r²SCAN+U+rVV10 predicts that BaNi7Co2O18 (C2/m) has a D_calc of 4.23 g cm⁻³ and an energy above the convex hull of competing phases of 104 meV/atom. DFT-r2SCAN gives Na2LiCuAl4Si2 (I4/mmm) a magnetic moment per atom of 0.00 μB per atom. DFT-r2SCAN gives Lu2Hf4Ta2C7O (R-3m) (no spin) a D_calc of 12.82 g cm⁻³, an atomisation energy per atom of 7.89 eV per atom and a N(E_F) of 0.168 per eV per atom. DFT-HSE06 predicts that lanthanum sulfide chloride (LaSCl) (P21/c) has a calculated smallest direct gap of 4.00 eV and a calculated E_gap with SO coupling of 3.90 eV. r²SCAN+rVV10 predicts that AlV2O6F·2H2O (C2/m) has a volume per atom of 9.8 Å³/atom. r²SCAN+rVV10, without spin-orbit coupling, averaged at 300 K, over all directions predicts that K2Bi(BO3)(CO3) (R-3m) has a direction-averaged hole mass of 2.44 m_0. DFT-HSE06 predicts that Cu3PTe4 (I-42m) has a calculated band-gap energy of 0.00 eV. the study of adsorption in BEEF-vdW (on RPBE's structures) gives a (100)-oriented ordered ScAs0.5P0.5 surface (Fd-3m) a BEEF-vdW ensemble uncertainty in the O adsorption energy of 0.25 eV. DFT-r2SCAN gives NaCu4Rh8O16 (P-6m2) (remark: the magnetic order is undecided) a magnetic moment per atom of 0.10 μB per atom. r²SCAN+rVV10 predicts that K8Mg7InOF23 (P4mm) has a D_calc of 3.42 g cm⁻³, an energy above the convex hull of competing phases of 37 meV/atom and an atomisation energy per atom of 4.61 eV per atom. DFT-r2SCAN gives a (001)-oriented CsAg5Se3 surface (P42/mnm) a surface formation energy of 0.38 J m⁻². HSE06+TS (on r²SCAN+rVV10's structures) gives orthorhombic palladium disulfide (scheme: MBD-FI, parts: layers) an exfoliation energy per unit area (HSE06+TS-vdW) of 20.3 meV/Å^2.